- m-ZrO2(-111), initially bare, θ(HBr) = 6.8 nm⁻², A = 1.33 nm² per surface cell: r2SCAN+rVV10 (remark: a rebuilt layer, which a real surface needn't reach; from a provisional projection) arithmetic mean of the Br-Zr ICOHP over added Br atoms bonded to 1 Zr -2.99 eV, average covalent bond order ICOBI between Br and Zr for newly added Br bonded to 1 Zr 0.57